Computed values

[r²SCAN] MnPdAu2 in #119: magnetic moment per atom = 1.13 μB/atom
[r²SCAN] Pt12In3Sn in P4/mmm: n(Pt 5d) per atom summed over filled states = 9.0, occupied Pt 5d band centre relative to EF = -3.15 eV, n(In 5s) per atom summed over filled states = 1.2, occupied In 5s band centre relative to EF = -6.28 eV, n(In 5p) per atom summed over filled states = 2.0, occupied In 5p band centre relative to EF = -4.69 eV
[r²SCAN + SOC] Mn3Pt in I4/mmm: magnetocrystalline anisotropy constant = 6.46 MJ/m³, MCA energy = 0.78 meV per magnetic atom
[r²SCAN] RbIn(SeO3)2 in Pnma: modulus of the indium nuclear quadrupole coupling e²Qq/h = 34.8 MHz, position of the highest-frequency peak in the indium NQR spectrum = 5.41 MHz